DFT results

| Formula | System | Theory | Remark | Result |
|---|---|---|---|---|
| the aqueous cleavage of the Si-Si bond of SiF3-SiH3 (a cluster model of silicon) by HF | 3 further explicit waters, etchant at 1 mol/L, an alternative to the lowest path found, associative path | PBE0-D3(BJ)/SMD//B3LYP-D4 | this method missed its lab check | maximum Gibbs energy rise from the reactants or any minimum to a later transition state at 25 °C 113.6 kJ mol⁻¹ |
| hydrolytic scission of the Si–N linkage of Si(OH)3-NH2, a molecular model of silicon nitride, facilitated by 1,2-diaminoethane in aqueous medium | 3 further explicit waters, etchant at 1 mol/L, associative path | r2SCAN-D4/SMD//B3LYP-D4 | this method missed its lab check; ωB97M-V's Si-N barriers are far below those from measured etch rates | maximum Gibbs energy rise from the reactants or any minimum to a later transition state at 25 °C 34.8 kJ mol⁻¹; log10 of the Eyring rate constant per bond (s⁻¹) at 25 °C and 1 M etchant 6.7 |
| aqueous cleavage of the Si-Si bond of SiH(OSiH3)(SiH3)-SiH3 (a cluster model of silicon's native oxide) by F⁻ | 3 further explicit waters, etchant at 1 mol/L, associative path | ωB97M-V/C-PCM//B3LYP-D4 | this method missed its lab check; B3LYP-D4 and ωB97M-V disagree, so the saddle may be misplaced | maximum Gibbs energy rise from the reactants or any minimum to a later transition state at 25 °C 59.9 kJ mol⁻¹; log10 of the Eyring rate constant per bond (s⁻¹) at 25 °C and 1 M etchant 2.3 |
| wet-etch step in which aqueous F⁻ breaks the Si-Cl bond of SiH(SiH3)2-Cl (a model cluster for silicon previously etched with a halogen) | 3 further explicit waters, etchant at 1 mol/L, an alternative to the lowest path found, associative path | PBE0-D3(BJ)/SMD//B3LYP-D4 | this method missed its lab check; rough, as a constrained structure stands in for a saddle | maximum Gibbs energy rise from the reactants or any minimum to a later transition state at 25 °C 38.8 kJ mol⁻¹ |
| wet chemical oxidation of the Si-Ge bond in SiGe (cluster model Si(GeH3)(OH)2-GeH3) by HO2⁻ in water | 3 further explicit waters, etchant at 1 mol/L, multistep oxidation | LC-ωPBE-D3(BJ)/SMD//B3LYP-D4 | this method missed its lab check; ωB97M-V's barriers for Ge and SiGe are far above those from measured etch rates | maximum Gibbs energy rise from the reactants or any minimum to a later transition state at 25 °C 53.9 kJ mol⁻¹; log10 of the Eyring rate constant per bond (s⁻¹) at 25 °C and 1 M etchant 3.4 |
| Si-O hydrolysis step in acidic wet etching of SiO2 (modeled by the Si(OSiH3)F2-OSiH3 cluster) with aqueous H3O⁺ | 3 further explicit waters, etchant at 1 mol/L, associative path | ωB97M-V/SMD//B3LYP-D4 | this method missed its lab check; probably too high, as the hydronium must stay beside the bond | maximum Gibbs energy rise from the reactants or any minimum to a later transition state at 25 °C 79.2 kJ mol⁻¹; log10 of the Eyring rate constant per bond (s⁻¹) at 25 °C and 1 M etchant -1.1; log_10 of the per-bond second-order Eyring rate constant (M⁻¹ s⁻¹) at 25 °C in the dilute limit -1.1 |
| the aqueous oxidation of the Si-H bond of SiH(SiH3)2-H (a cluster model of silicon) by H2O2 with NH3 | 3 further explicit waters, etchant at 1 mol/L, its parts already together, an alternative to the lowest path found, one-step oxidation | ωB97M-V/SMD//B3LYP-D4 | this method missed its lab check | maximum Gibbs energy rise from the reactants or any minimum to a later transition state at 25 °C 117.5 kJ mol⁻¹ |
| reaction of water with GeF3-OSiH3 (SiGe oxide cluster model) that breaks the Ge–O bond in aqueous solution | 3 further explicit waters, in pure water, associative path | ωB97M-V/SMD//B3LYP-D4 | this method missed its lab check | maximum Gibbs energy rise from the reactants or any minimum to a later transition state at 25 °C 47.7 kJ mol⁻¹; log10(k_Eyring/s⁻¹) per bond at 25 °C in pure water 4.4 |
| the aqueous cleavage of the Si-O bond of Si(CH(CH3)2)(OH)2-OSiH3 (a cluster model of a low-k film or a silane's monolayer) by water (helped by H3PO4) | 3 further explicit waters, etchant at 1 mol/L, associative path | PBE0-D3(BJ)/SMD//B3LYP-D4 | this method missed its lab check | maximum Gibbs energy rise from the reactants or any minimum to a later transition state at 25 °C 98.0 kJ mol⁻¹; log10 of the Eyring rate constant per bond (s⁻¹) at 25 °C and 1 M etchant -4.4 |
| hydrolytic cleavage of the silicon–oxygen bond of the SiO2 model compound Si(OH)2F-OSiH3 by H2O in an aqueous medium | 3 further explicit waters, in pure water, associative path | DLPNO-CCSD(T)/CBS//B3LYP-D4 plus ωB97M-V/SMD solvation | this method missed its lab check | maximum Gibbs energy rise from the reactants or any minimum to a later transition state at 25 °C 61.4 kJ mol⁻¹; log10(k_Eyring/s⁻¹) per bond at 25 °C in pure water 2.0 |
| germanium–fluorine bond scission in Ge(OH)3-F on reaction with OH⁻ under aqueous conditions | 3 further explicit waters, etchant at 1 mol/L, associative path | DLPNO-CCSD(T)/CBS//B3LYP-D4 plus ωB97M-V/SMD solvation | this method missed its lab check | maximum Gibbs energy rise from the reactants or any minimum to a later transition state at 25 °C 34.0 kJ mol⁻¹; log10 of the Eyring rate constant per bond (s⁻¹) at 25 °C and 1 M etchant 6.8 |
| low-k OSG Si-C scission by 2 HF (aqueous, cluster model Si(OH)3-CH3) | 3 further explicit waters, etchant at 1 mol/L, its parts already together, associative path | ωB97M-V/C-PCM//B3LYP-D4 | this method missed its lab check | maximum Gibbs energy rise from the reactants or any minimum to a later transition state at 25 °C 173.6 kJ mol⁻¹; decadic logarithm of the Eyring–Polanyi rate per bond in s⁻¹ at 25 °C with the pre-formed etchant complex at 1 mol dm⁻³ -17.6 |
| the aqueous cleavage of the Si-N bond of Si(OH)3-NH2 (a cluster model of silicon nitride) by HCl | 3 further explicit waters, etchant at 1 mol/L, its parts already together, an alternative to the lowest path found, direct path with no adduct | DLPNO-CCSD(T)/CBS//B3LYP-D4 plus ωB97M-V/SMD solvation | this method missed its lab check; ωB97M-V's Si-N barriers are far below those from measured etch rates | maximum Gibbs energy rise from the reactants or any minimum to a later transition state at 25 °C 50.3 kJ mol⁻¹ |
| Si(OH)F2-H oxidation at the Si-H bond (oxidant: AcOOH, solvent: water) | 3 further explicit waters, etchant at 1 mol/L, multistep oxidation | ωB97M-V/C-PCM//B3LYP-D4 | this method missed its lab check; probably too high, as this functional overestimates saddles with a long O-O bond | maximum Gibbs energy rise from the reactants or any minimum to a later transition state at 25 °C 88.9 kJ mol⁻¹; log10 of the Eyring rate constant per bond (s⁻¹) at 25 °C and 1 M etchant -2.8 |
| SiH-NH + OH⁻ reaction (aq, Si–N cleavage, corner site of the Si4(NH)6 cage model of silicon nitride, other corners bearing H) | 3 further explicit waters, etchant at 1 mol/L, associative path | r2SCAN-D4/SMD//B3LYP-D4 | this method missed its lab check; ωB97M-V's Si-N barriers are far below those from measured etch rates | maximum Gibbs energy rise from the reactants or any minimum to a later transition state at 25 °C 42.3 kJ mol⁻¹; log10 of the Eyring rate constant per bond (s⁻¹) at 25 °C and 1 M etchant 5.4 |
| H3O⁺-assisted cleavage of the Si–N bond of SiF3-N(SiH3)2 (a Si3N4 model cluster) by H3PO4 in water | 3 further explicit waters, etchant at 1 mol/L, its parts already together, associative path | LC-ωPBE-D3(BJ)/SMD//B3LYP-D4 | this method missed its lab check; ωB97M-V's Si-N barriers are far below those from measured etch rates | maximum Gibbs energy rise from the reactants or any minimum to a later transition state at 25 °C 31.4 kJ mol⁻¹; decadic logarithm of the Eyring–Polanyi rate per bond in s⁻¹ at 25 °C with the pre-formed etchant complex at 1 mol dm⁻³ 7.3 |
| aqueous Si–N hydrolysis of the Si(NH2)3-NH2 cluster model of SiN_x with water as the attacking species | 3 further explicit waters, in pure water, associative path | ωB97M-V/C-PCM//B3LYP-D4 | this method missed its lab check; ωB97M-V's Si-N barriers are far below those from measured etch rates | maximum Gibbs energy rise from the reactants or any minimum to a later transition state at 25 °C 78.3 kJ mol⁻¹; log10(k_Eyring/s⁻¹) per bond at 25 °C in pure water -0.9 |
| Si–N bond-breaking reaction between OH⁻ and a cluster mimicking silicon nitride (SiF3-NHSi(OH)3) under aqueous conditions | 3 further explicit waters, etchant at 1 mol/L, an alternative to the lowest path found, associative path | r2SCAN-D4/SMD//B3LYP-D4 | this method missed its lab check; ωB97M-V's Si-N barriers are far below those from measured etch rates | maximum Gibbs energy rise from the reactants or any minimum to a later transition state at 25 °C 51.1 kJ mol⁻¹ |
| aqueous Si(OH)3-OSi(OH)3 + F⁻ reaction (Si–O cleavage, SiO2 cluster model) | 2 further explicit waters, etchant at 1 mol/L, associative path | DLPNO-CCSD(T)/CBS//B3LYP-D4 plus ωB97M-V/SMD solvation | this method missed its lab check | maximum Gibbs energy rise from the reactants or any minimum to a later transition state at 25 °C 54.0 kJ mol⁻¹; log10 of the Eyring rate constant per bond (s⁻¹) at 25 °C and 1 M etchant 3.3 |
| aqueous cleavage of the Si-O bond of Si(OSiH3)2(OH)-OSiH3 (a cluster model of SiO2) by water (helped by NH4⁺) | 3 further explicit waters, etchant at 1 mol/L, an alternative to the lowest path found, associative path | ωB97M-V/C-PCM//B3LYP-D4 | this method missed its lab check | maximum Gibbs energy rise from the reactants or any minimum to a later transition state at 25 °C 110.9 kJ mol⁻¹ |
| wet chemical oxidation of the Ge-Si bond in SiGe (cluster model GeH(SiH3)F-SiH3) by HO2⁻ in water | 3 further explicit waters, etchant at 1 mol/L, multistep oxidation | LC-ωPBE-D3(BJ)/SMD//B3LYP-D4 | this method missed its lab check; ωB97M-V's barriers for Ge and SiGe are far above those from measured etch rates | effective activation Gibbs energy at 25 °C (maximum rise above the lowest preceding minimum, reactants and off-path minima included) 70.5 kJ mol⁻¹; log10 of the Eyring rate constant per bond (s⁻¹) at 25 °C and 1 M etchant 0.4 |
| H3O⁺-assisted cleavage of the Si–N bond of Si(NHSiH3)F2-NHSiH3 (a Si3N4 model cluster) by HF in water | 3 further explicit waters, etchant at 1 mol/L, its parts already together, associative path | ωB97M-V/SMD//B3LYP-D4 | this method missed its lab check; ωB97M-V's Si-N barriers are far below those from measured etch rates | maximum Gibbs energy rise from the reactants or any minimum to a later transition state at 25 °C 53.2 kJ mol⁻¹; decadic logarithm of the Eyring–Polanyi rate per bond in s⁻¹ at 25 °C with the pre-formed etchant complex at 1 mol dm⁻³ 3.5 |
| aqueous cleavage of the Ga-O bond of Ga(OH)2(H2O)-OSn(OH)3 (a cluster model of an oxide of In, Ga, Zn or Sn, such as IGZO or ITO) by H2O2 (keeping its O-O bond) | 3 further explicit waters, etchant at 1 mol/L, a path on which the metal first binds the new group | ωB97M-V/SMD//B3LYP-D4 | this method missed its lab check; the metal has fewer neighbors than in many solids, so may react far more easily than its film; the metal may hold too few waters; ωB97M-V's barriers on metals are below measured ones; forms with a further bridge, which can be much lower, were left out | maximum Gibbs energy rise from the reactants or any minimum to a later transition state at 25 °C 59.3 kJ mol⁻¹; log10 of the Eyring rate constant per bond (s⁻¹) at 25 °C and 1 M etchant 2.4 |
| hydrolysis of the Si-Si bond in Si(SiH3)2(OH)-SiH3 (a cluster model of silicon) in aqueous solution | 2 further explicit waters, in pure water, a second alternative to the lowest path found, direct path with no adduct | PBE0-D3(BJ)/SMD//B3LYP-D4 | this method missed its lab check | maximum Gibbs energy rise from the reactants or any minimum to a later transition state at 25 °C 118.6 kJ mol⁻¹ |
| aqueous Ge–H oxidation of germanium, modeled as a GeH(GeH3)2-H cluster, with HOCl as the oxidant | 3 further explicit waters, etchant at 1 mol/L, one-step oxidation | ωB97M-V/SMD//B3LYP-D4 | this method missed its lab check; B3LYP-D4 and ωB97M-V disagree, so the saddle may be misplaced; ωB97M-V's barriers for Ge and SiGe are far above those from measured etch rates | maximum Gibbs energy rise from the reactants or any minimum to a later transition state at 25 °C 125.8 kJ mol⁻¹; log10 of the Eyring rate constant per bond (s⁻¹) at 25 °C and 1 M etchant -9.2; log_10 of the per-bond second-order Eyring rate constant (M⁻¹ s⁻¹) at 25 °C in the dilute limit -9.2 |
| Si–H oxidation in SiH(GeH3)2–H (SiGe cluster model) by H2O2(aq) | 3 further explicit waters, etchant at 1 mol/L, an alternative to the lowest path found, one-step oxidation | ωB97M-V/SMD//B3LYP-D4 | this method missed its lab check; a closed shell was kept, though an open one is lower; probably too high, as this functional overestimates saddles with a long O-O bond | maximum Gibbs energy rise from the reactants or any minimum to a later transition state at 25 °C 184.5 kJ mol⁻¹ |
| Si–O bond cleavage in SiF3-OPO(OH)2 (a cluster model of phosphosilicate glass) by HF in aqueous solution | 3 further explicit waters, etchant at 1 mol/L, an alternative to the lowest path found, associative path | ωB97M-V/SMD//B3LYP-D4 | this method missed its lab check; rough, as a constrained structure stands in for a saddle; a structure keeps a stray imaginary mode | maximum Gibbs energy rise from the reactants or any minimum to a later transition state at 25 °C 39.5 kJ mol⁻¹ |
| the aqueous cleavage of the Si-O bond of Si(OH)3-OSiH3 (a cluster model of SiO2) by acetic acid | 3 further explicit waters, etchant at 1 mol/L, associative path | ωB97M-V/C-PCM//B3LYP-D4 | this method missed its lab check | maximum Gibbs energy rise from the reactants or any minimum to a later transition state at 25 °C 88.0 kJ mol⁻¹; log10 of the Eyring rate constant per bond (s⁻¹) at 25 °C and 1 M etchant -2.6 |
| wet-etch step in which aqueous OH⁻ cleaves the Si-Si bond of SiH2-SiH2 in the SiH2(SiH2)5 ring representing amorphous silicon | 3 further explicit waters, etchant at 1 mol/L, associative path | ωB97M-V/C-PCM//B3LYP-D4 | this method missed its lab check | maximum Gibbs energy rise from the reactants or any minimum to a later transition state at 25 °C 46.2 kJ mol⁻¹; log10 of the Eyring rate constant per bond (s⁻¹) at 25 °C and 1 M etchant 4.7 |
| HF2⁻-induced Si–Si cleavage of SiF3-SiH3 in water (cluster model for Si) | 3 further explicit waters, etchant at 1 mol/L, associative path | r2SCAN-D4/SMD//B3LYP-D4 | this method missed its lab check | maximum Gibbs energy rise from the reactants or any minimum to a later transition state at 25 °C 52.2 kJ mol⁻¹; log10 of the Eyring rate constant per bond (s⁻¹) at 25 °C and 1 M etchant 3.6 |
| the aqueous cleavage of the Si-O bond of SiF2-O in the ring SiF2O(SiH2O) (a cluster model of strained SiO2) by HF2⁻ | 3 further explicit waters, etchant at 1 mol/L, associative path | ωB97M-V/C-PCM//B3LYP-D4 | this method missed its lab check | maximum Gibbs energy rise from the reactants or any minimum to a later transition state at 25 °C 42.1 kJ mol⁻¹; log10 of the Eyring rate constant per bond (s⁻¹) at 25 °C and 1 M etchant 5.4 |
| Ge-H bond cleavage in Ge(SiH3)F2-H (SiGe cluster model) by aqueous HF | 3 further explicit waters, etchant at 1 mol/L, associative path | PBE0-D3(BJ)/SMD//B3LYP-D4 | this method missed its lab check; ωB97M-V's barriers for Ge and SiGe are far above those from measured etch rates | maximum Gibbs energy rise from the reactants or any minimum to a later transition state at 25 °C 111.9 kJ mol⁻¹; log10 of the Eyring rate constant per bond (s⁻¹) at 25 °C and 1 M etchant -6.8 |